Cr2Pt9Cu (P4/mmm), Mo substituting for Cr, 1 in 8; DFT (r2SCAN) (remark: doubtful: it includes the strain energy of another functional's geometry); energy of substitution: -0.26 eV
As1 Ga2 In2 P3 (Amm2, no. 38), neutral antisite In on the P sublattice (In(P)) (site 1 of 2), 32-atom cell, from the pure elements; DFT (LDA) (remark: doubtful: it includes the strain energy of another functional's geometry); energy of formation: 2.07 eV